r2SCAN gives PbSiTeO6 (space group P312) a CBM effective mass of 0.52 m0.
r2SCAN gives Cd2SnSe3 (space group R3m) a CBM effective mass of 0.21 m0.
r2SCAN+D4 gives NbSe2Cl2 (space group C2/m) a CBM effective mass of 0.74 m0.
r2SCAN gives BiCuSe2 (space group R-3m) a CBM effective mass of 0.23 m0.
r2SCAN gives monoclinic Ba1 Bi1 O6 Sr1 Ta1 (space group Pc) a CBM effective mass of 0.91 m0.
r2SCAN gives tetragonal O4 Pb2 Th1 (space group I4/mmm) a CBM effective mass of 0.33 m0.
r2SCAN+rVV10 predicts that LiHoS2 (space group R-3m) has a CBM effective mass of 0.45 m0.
r2SCAN gives rhombohedral NaYS2 (sodium yttrium sulfide) (space group R-3m) a CBM effective mass of 0.58 m0.
r2SCAN gives tetragonal Sr2ZnSi2O7 (strontium zinc silicate) (space group P-42_1m) a CBM effective mass of 0.46 m0.
r2SCAN+rVV10 gives orthorhombic Nb1 O5 V1 (space group Cmcm) a CBM effective mass of 0.65 m0.
r2SCAN+D4 predicts that chalcostibite CuSbS2 (space group Pnma) has a CBM effective mass of 0.58 m0.
r2SCAN+rVV10 predicts that TlInCl2 (space group Pmma) has a CBM effective mass of 0.34 m0.
r2SCAN+rVV10 predicts that monoclinic Hg1 S5 Sn2 (space group P2_1/m) has a CBM effective mass of 0.70 m0.
r2SCAN predicts that hexagonal Cl1 K2 Sb1 Zn1 (space group P6_3/mmc) has a CBM effective mass of 0.09 m0.
r2SCAN gives tetragonal Ag1 As1 Br2 Hg2 (space group I-42d) a CBM effective mass of 0.16 m0.
r2SCAN+rVV10 gives orthorhombic TaO2Br (tantalum dioxybromide) (space group Cmcm) a CBM effective mass of 0.50 m0.
r2SCAN+rVV10 predicts that cubic Bi1 Ir1 Ti1 (space group F-43m) has a CBM effective mass of 0.52 m0.
r2SCAN+D4 predicts that CdSb2Br2 (space group P-3m1) has a CBM effective mass of 0.21 m0.
r2SCAN gives trigonal Hf1 La1 O6 Sb1 (space group P312) a CBM effective mass of 0.58 m0.
r2SCAN predicts that ilmenite sodium antimonate (space group R-3) has a CBM effective mass of 0.42 m0.
r2SCAN predicts that rhombohedral Ba2 O6 Po1 Zr1 (space group R-3) has a CBM effective mass of 0.55 m0.
r2SCAN gives tetragonal NaSbS2 (sodium antimony disulfide) (space group P4_122) a CBM effective mass of 0.32 m0.
r2SCAN+rVV10 predicts that Pb4OSe3 (space group Pmmn) has a CBM effective mass of 0.24 m0.
r2SCAN predicts that monoclinic Br2 O1 Tl4 (space group P2_1/m) has a CBM effective mass of 0.26 m0.
r2SCAN gives trigonal CdGeO3 (cadmium metagermanate) (space group P-31c) a CBM effective mass of 0.23 m0.
r2SCAN+rVV10 predicts that schafarzikite-type zinc antimonite has a CBM effective mass of 1.41 m0.
r2SCAN gives rhombohedral La3 Na3 S8 Sn2 (space group R3m) a CBM effective mass of 0.51 m0.
r2SCAN predicts that trigonal Ca1 Mn1 P2 Zn1 (space group P3m1) has a CBM effective mass of 0.80 m0.
r2SCAN predicts that tetragonal GaAsO4 (gallium orthoarsenate) (space group I4_1md) has a CBM effective mass of 0.28 m0.
r2SCAN predicts that Sr2AlSbO6 (space group P4/mmm) has a CBM effective mass of 0.35 m0.
r2SCAN+rVV10 gives orthorhombic Ca3 Mg1 Si2 (space group Pmc2_1) a CBM effective mass of 0.67 m0.
r2SCAN+D4 predicts that monoclinic Cu4 I2 S1 (space group C2) has a CBM effective mass of 0.33 m0.